Calculated properties

| Crystal | Method | Density ρ [g/cc] | Energy relative to competing phases [meV per atom] | Cohesive energy [eV/atom] | observed |
|---|---|---|---|---|---|
| imiterite (Ag2HgS2) | DFT-r2SCAN | 7.69 | 7 | 2.59 | density 7.846 g/cm³ (imiterite, calculated from cell, X-ray) |